triclinic Hf11N12 (space group P-1) by DFT-r2SCAN => D(E_F) with spin-orbit interaction 0.22 per eV per atom, cohesive energy per atom with spin-orbit coupling (SOC) 7.28 eV atom⁻¹
tetragonal LiPa5Se8 (space group I-4) by DFT-r2SCAN => D(E_F) with spin-orbit interaction 0.95 per eV per atom